DFT results

| Formula | System | Functional | Remark | Mg 2p3/2 BE shift from the substrate signal [eV] |
|---|---|---|---|---|
| hydroxylated (111)-oriented MgO slab with 13.1 bridged OH groups per nm² | Mg atom (in C5H5Mg; bonded to 5 C, and to 3 O of the surface) of the adsorbed product of the step O-H* + MgCp2 → O-Mg(C5H5)* + CpH, coverage 1.09 per nm² | PBEsol ΔSCF on r2SCAN+rVV10 geometries | its lab check passed, but had no case like this; the product may have lower forms | 1.19 |